Simulation summary

transition-state theory on PBEsol gives a single Ru adatom at an A step (with a square microfacet) of Ru(0001) (remark: the same calculation in r2SCAN+rVV10 missed its lab check on barriers) a rate per path of descending the step by a hop (25 °C) of 1.7e-06 s⁻¹, a rate per path of descending the step by a hop (100 °C) of 0.0080 s⁻¹, a rate per path of descending the step by a hop (250 °C) of 120 s⁻¹ and a rate per path of descending the step by a hop (400 °C) of 26000 s⁻¹.
PBEsol gives diffusion of interstitial Cu in θ-aluminium oxide (path: the lowest for long-range travel along one line, charge +1) (remark: not checked against measurements) a migration barrier of 0.09 eV, a migration volume (positive if pressure raises the barrier) of -0.4 Å³, a slope of the migration barrier with tensile biaxial strain in the (001) plane of 9 meV/% and a slope of the migration barrier with tensile strain under uniaxial stress along [100] of -3 meV/%.
B2GP-PLYP-D3(BJ)//ωB97X-D3(BJ) gives the gas-phase dissociative electron attachment e⁻ + AlCpH → AlCp + H⁻ (remark: not checked against measurements) a thermochemical threshold energy at 0 K of 0.60 eV.
r2SCAN gives a Ga atom (bonded to 4 O at 1.82 to 1.88 Å) in amorphous In-Ga-Zn oxide (In:Ga:Zn = 2:3:1) (defect-free, quenched sample 2) (remark: such values missed their lab check; a learned potential made the glass) a quadrupole coupling C_Q of ⁷¹Ga of 15.6 MHz and a field-gradient asymmetry η of 0.40.
r2SCAN+rVV10 predicts that the reaction Zn-O + H2O → Zn-OH + H-O of one molecule with one Zn-O bond in amorphous Zn2SiO4 (at one 1.93 Å bond picked for a low transition state, with the attacked Zn bonded to 4 O, and the leaving O to 1 Si and 2 Zn at angles of 107° and 117° to the bond, in the product) (remark: a learned potential made the glass; other bonds change too; the attacked bond doesn't fully break) has a distance from the attacked Zn to the leaving O of 2.04 Å, a distance from the attacked Zn to the molecule's O of 2.01 Å, a distance from the molecule's O to the transferred H of 2.31 Å and a distance from the leaving O to the transferred H of 0.98 Å.
r2SCAN predicts that a Ga atom (bonded to 4 O and 1 H; to 4 O without the defect; 1.81 Å from the defect) at interstitial H (charge -1; as H on metal; nearest metals Ga at 1.7 Å, Ga at 1.8 Å, Ga at 2.5 Å, In at 2.8 Å and Ga at 3.2 Å) in amorphous phase of InGaZnO4 (270 K/ps quench) (remark: such values missed their lab check; a learned potential made the glass; usually not the lowest form at this charge; includes a lasting rearrangement of the glass) has a quadrupole coupling C_Q of ⁷¹Ga of 16.4 MHz and a field-gradient asymmetry η of 0.57.
r2SCAN+rVV10 on rescaled rev-vdW-DF2 geometries predicts that B in place of one Si atom in the top plane of the Si-terminated hexagonal MoSi2(10-11) surface (B does not stay on-site when relaxed) (remark: the same calculation in rev-vdW-DF2 missed its lab check on pure metals; metastable, as a structure with a displaced host atom lies lower) has a substitution energy (B taken from gaseous BH3 minus 3/2 H2, Si returned to solid Si) of 0.09 eV and a segregation energy (from the like site 4.5 Å deep, negative if this site is favored) of -0.41 eV.
rev-vdW-DF2 gives H2* + Cl* → HCl* + H* on an Al/Ir-terminated IrAl(110) slab (remark: not checked against measurements) a reaction energy (each species adsorbed separately) of 0.18 eV.
r2SCAN + T-matrix and Boltzmann transport predicts that a Co atom occupying a Si lattice site (CoSi) in 4H-silicon carbide in P63mc, no. 186 (4H, Si(h) site, charge state -2, 3 unpaired electrons, free-carrier scattering neglected, directionally averaged) (remark: this method missed its lab check on dopants that give free carriers; the defect's scattering is probably a little low; leaves out scattering by the defect's spin or reorientation) has a threshold defect concentration (lowering the lattice thermal conductivity at 300 K by 10%) of 4.3e+18 cm⁻³ and a threshold defect concentration (lowering the lattice thermal conductivity at 300 K by 50%) of 9.6e+19 cm⁻³.
rev-vdW-DF2 gives a single nickel adatom on a bare AlN(10-10) surface (remark: the same calculation in r2SCAN+rVV10 missed its lab check on metal adatoms; the program warned about an electronic state; functionals disagree on its spin) an adsorption energy from the free atom (negative if bound) of -3.012 eV.
B3LYP-D4/C-PCM predicts that the second transition state in the aqueous cleavage of the Si-Cl bond of SiCl3-Cl by water (helped by HF) (3 further explicit waters, etchant at 1 mol/L, associative path; at this point: Si-O forms) has a Si-Cl distance (bond to the leaving group) of 2.173 Å, a magnitude of the imaginary frequency of 39 cm-1, a Si-O distance (forming bond) of 3.017 Å and an angle between the forming bond and the bond to the leaving group of 77 degrees.
PBEsol + a Boltzmann size-effect model gives tetragonal zirconium trialuminide (averaged over crystallographic orientations, no grain boundaries, Fuchs-Sondheimer p = 0, Strukturbericht D0₂₃) (remark: not checked against measurements; its bulk resistivity comes from a calculation that missed its lab check) a square-wire resistivity at 295 K (5 nm wide) of 53.2 μΩ cm, a square-wire resistivity at 295 K (10 nm wide) of 32.0 μΩ cm, a square-wire resistivity at 295 K (20 nm wide) of 21.1 μΩ cm and a square-wire resistivity at 295 K (50 nm wide) of 14.6 μΩ cm.
rev-vdW-DF2//r2SCAN+rVV10 predicts that the reaction Mo(PhEt)2 → Mo(PhEt)* + PhEt* (Mo(PhEt)2 = bis(ethylbenzene)molybdenum) at a full inhibitor layer of aniline (bound by aniline → C6H6N* + ½ H2; 2.6 per nm²) on pristine Mo(110) (surface cell area 1.54 nm²) (remark: not checked against measurements; a structure isn't fully relaxed; from a constrained structure, not a true saddle; its electronic state is in doubt; the inhibitors move aside, over an unknown barrier) has a transition-state energy (relative to the separated reactants) of 5.61 eV and a shift of the transition-state energy by the inhibitor (inhibited less uninhibited surface, each at its best site) of 8.51 eV.
RPBE on r2SCAN+rVV10 geometries gives single Fe atom on suspended single-layer 1T-TiS2 with one V_S in the top face (remark: not checked against measurements) a barrier to pass through the sheet from where it lands (from above) of 1.20 eV and a barrier to pass through the sheet from where it lands (from below) of 1.73 eV.
r2SCAN predicts that an O atom (bonded to 2 In and 1 Ga at 1.84 to 2.13 Å) in a-In–Ga–Zn–O with cation ratio In:Ga:Zn = 2:2:1 (pristine structure from quench run 7) (remark: such values missed their lab check; a learned potential made the glass) has a quadrupole coupling C_Q of ¹⁷O of 5.99 MHz and a field-gradient asymmetry η of 0.33.
r2SCAN-D4//ωB97X-D3(BJ) predicts that the gas-phase dissociation InCl2(OCH2CF3) → InCl(OCH2CF3) + Cl (remark: not checked against measurements) has a bond dissociation energy at 0 K of 3.68 eV.
transition-state theory with Eckart tunneling on ωB97M-V//ωB97X-D3(BJ) gives the gas-phase ligand exchange IrF6 + Zn(C2H5)2 → Ir(C2H5)F5 + Zn(C2H5)F (remark: not checked against measurements; in ωB97M-V at 300 °C it's limited by collisions, so only an upper bound; one step's saddle wasn't found in DFT; overstated, as the saddle lies below the reactants; the pair may be trapped as a complex; strong spin-orbit coupling is left out) a log10 of the rate constant in cm³ molecule⁻¹ s⁻¹ (100 °C, high-pressure limit) of -9.6, a log10 of the rate constant in cm³ molecule⁻¹ s⁻¹ (200 °C, high-pressure limit) of -9.6, a log10 of the rate constant in cm³ molecule⁻¹ s⁻¹ (300 °C, high-pressure limit) of -9.5 and a log10 of the rate constant in cm³ molecule⁻¹ s⁻¹ (400 °C, high-pressure limit) of -9.5.
r2SCAN with a full core hole gives the O atom (of those within 4 Å) whose 1s level changes most at an O vacancy (charge +2) in a-In–Ga–Zn–O with cation ratio In:Ga:Zn = 1:1:4 (remark: such values missed their lab check; a learned potential made the glass; some sites include a lasting rearrangement of the glass) a centroid of the O K-edge absorption (over 528 to 548 eV, with 1 eV broadening, calibrated to ZnO's measured peak, mean over 16 sites) of 538.44 eV, a centroid of the O K-edge absorption (over 528 to 548 eV, with 1 eV broadening, calibrated to ZnO's measured peak, lowest of 16 sites) of 537.81 eV, a centroid of the O K-edge absorption (over 528 to 548 eV, with 1 eV broadening, calibrated to ZnO's measured peak, highest of 16 sites) of 538.87 eV, a scatter (1σ) of the centroid of the O K-edge absorption (over 16 sites) of 0.25 eV, a centroid of the O K-edge absorption (over 528 to 548 eV, with 1 eV broadening, calibrated to ZnO's measured peak, mean over the 4 sites where it's bonded to 1 In, 1 Ga and 1 Zn) of 538.48 eV and a centroid of the O K-edge absorption (over 528 to 548 eV, with 1 eV broadening, calibrated to ZnO's measured peak, mean over the 3 sites where it's bonded to 4 Zn) of 538.50 eV.
ωB97M-V/SMD//B3LYP-D4 gives Si–Si bond rupture in aqueous medium with F⁻ as the etching species (silicon represented by the cluster Si(SiH3)F2–SiH3) (extra explicit waters: 3, etchant: 1 M, mechanism: associative) (remark: this method missed its lab check) a Gibbs energy of the reactant complex relative to the separated reactants (25 °C) of 28.2 kJ/mol, a Gibbs energy of the first intermediate relative to the separated reactants (adduct, 25 °C) of -9.9 kJ/mol, a Gibbs energy of the second intermediate relative to the separated reactants (with the bond broken and a new group on the center, 25 °C) of 41.9 kJ/mol, a Gibbs energy of the third transition state relative to the separated reactants (Si-O forms and H transfer, 25 °C) of 46.7 kJ/mol and a Gibbs energy of the product complex relative to the separated reactants (25 °C) of -130.2 kJ/mol.
PBEsol predicts that polar orthorhombic HfO2 (space group Pca2₁) (stress-free, single domain, axis 1 the long one and 3 along the polarization as counted from fluorite) (remark: not checked against measurements) has a piezoelectric constant d33 of -2.0 pm/V, a piezoelectric constant d31 of -2.5 pm/V, a piezoelectric constant d32 of -1.9 pm/V, a piezoelectric constant d15 of -2.4 pm/V, a piezoelectric constant d24 of 7.5 pm/V and a piezoelectric constant d33,f of a clamped film (along c) of -3.42 pm/V.
r2SCAN+rVV10 predicts that the reaction Si-O + H2S → Si-SH + H-O of one molecule with one Si-O bond in amorphous SiO2 (at one 1.61 Å bond picked as typical, with the attacked Si bonded to 4 O, and the leaving O to 2 Si at an angle of 158° to the bond, with the molecule beside it, before it reacts) (remark: a learned potential made the glass) has a Bader charge of the attacked Si of 3.27 e, a Bader charge of the leaving O of -1.64 e, a Bader charge of the molecule's S of 0.07 e and a Bader charge of the transferred H of -0.01 e.
ωB97X-D3(BJ) gives gaseous Ge(OEt)4⁻ (doublet, anion of: tetraethoxygermane) (remark: the ion is at best metastable) a zero-point energy of 7.645 eV.
DD-r2SCAN predicts that a vacancy on the O sublattice neighboring H at an interstitial site (V_O–H_i) in HZO (HfZrO4) in Pc, no. 7 (alloy with ordered site occupancies, energetically preferred defect structure taken separately for each charge) (remark: not checked against measurements) has a transition level above valence band (-2/-3) of 5.89 eV, a pressure coefficient of the transition level's height above the valence band (-2/-3) of 12 meV/GPa and a pressure coefficient of the transition level's depth below the conduction band (-2/-3) of 1 meV/GPa.
r2SCAN predicts that LiRh2Si2 in P4/mbm (r2SCAN structure) has a ballistic conductance per area (across the (001) plane) of 0.435 ×10¹⁵ S/m², a ballistic conductance per area (across the (100) plane) of 0.389 ×10¹⁵ S/m², a ballistic conductance per area (across the (110) plane) of 0.386 ×10¹⁵ S/m², a ballistic conductance per area (across the (101) plane) of 0.423 ×10¹⁵ S/m² and a ballistic conductance per area (across the (111) plane) of 0.411 ×10¹⁵ S/m².
rev-vdW-DF2 predicts that CH2N(CH)CHC* dissociation to CH2N(C)CHC* + H* on Ni-terminated δ-Ni2Si(100) (cell axes ordered b < a < c) has a C-H distance in the transition state (breaking bond) of 1.75 Å, a magnitude of the transition state's imaginary frequency (rigid slab) of 583 cm-1, a net Bader charge on the adsorbate in the transition state of -2.08 e and a zero-point correction to the forward barrier of -0.12 eV.
PBE0-D3(BJ)//ωB97X-D3(BJ) gives the gas-phase dissociative electron attachment e⁻ + TeCl(SH) → TeCl⁻ + SH (remark: not checked against measurements) a thermochemical threshold energy at 0 K of 0.02 eV.
r2SCAN+rVV10 predicts that the reaction HfCp2Me2 → Hf(C5H5)2Me* + Me* (with further changes of bonds; HfCp2Me2 = bis(cyclopentadienyl)dimethylhafnium) on clean C54-TiSi2(001) (surface cell area 1.57 nm²) (remark: this method missed its lab check on barriers; a lower path may exist; the slab has a lower form) has a transition-state energy (relative to the separated reactants) of -0.72 eV.
r2SCAN gives the F_Cu + O_i defect complex in copper (Cu) in Fm-3m, no. 225 (separated by 3.26 Å, 1 host atom adjacent to both, 6 Cu around O, 108-site supercell) a shortest O-Cu distance of 1.92 Å.
rev-vdW-DF2 gives the surface reaction CH3CH* → CH3C* + H* on the Si-terminated MnP-type RhSi(011) surface (axes b < a < c) (remark: not checked against measurements) a reaction energy (each species adsorbed separately) of 0.83 eV.
LAK on r2SCAN geometries predicts that a Ga atom (bonded to 4 O at 1.83 to 1.88 Å) in amorphous oxide of In and Ga in the atomic ratio 1:1 (pristine structure from quench run 3) (remark: such values missed their lab check; a learned potential made the glass) has a quadrupole coupling C_Q of ⁷¹Ga of 6.7 MHz.
scalar-relativistic CCSD(T) gives the Ca + Zn system (two neutral atoms in free space) (lowest-energy state found, with respect to the isolated atoms) (remark: not checked against measurements) an interaction energy (2.8 Å apart) of 0.437 eV, an interaction energy (3 Å apart) of 0.214 eV and an interaction energy (3.25 Å apart) of 0.071 eV.
HSE06 ΔSCF on r2SCAN+rVV10 geometries predicts that a Cl atom (bonded to Al, and to Mg of the surface) of intact adsorbed AlMe2Cl on pristine MgO(100) (surface concentration Γ = 0.71 nm⁻²) (remark: not checked against measurements) has a core-level Cl 2p3/2 binding-energy shift (relative to Cl bonded to Al in gaseous AlMe2Cl) of -2.06 eV.